Computed values

* Ag3In2Mn [P-3m1, no. 164], (11-20)-oriented surface: r²SCAN work function Φ 4.3 eV